Ca$_2$YS$_3$ in P$\bar{3}$m1, #164, under uniaxial strain of +1.5% in the [0001] direction by DFT-HSE06 (remark: without LO-TO splitting) => highest Γ-point phonon frequency 308 1/cm
Mn$_4$Pd$_4$Ge in I4/mmm, #139 by PBEsol+DMFT (remark: not the ground state) => largest persistent d-electron local moment in the paramagnet 3.787 Bohr magnetons, max. instantaneous d moment 3.894 Bohr magnetons
BaIn$_2$Se$_2$Te$_2$ in Cccm, #66 by DFT-HSE06 => calculated energy band gap 2.31 eV
BaEu$_4$La in P4/mmm, #123 by DFT-HSE06 => incompressibility 12 GPa
MgZnY4Sc2N2 in I4/mmm by HSE12s => mean atomic volume 20.9 Å³/atom
AlPSe$_4$ in I$\bar{4}$, #82 by DFT-r2SCAN => effective mass of electrons 0.66 m_0
Mo$_2$IrNi in Pmm2, #25 by DFT-PBEsol => ρ(300 K) 15.3 μΩ-cm
tetragonal lead(II) titanate in P4mm, #99, under uniaxial strain of -3.6% in the [100] direction by AM05 => calculated energy band gap 1.83 eV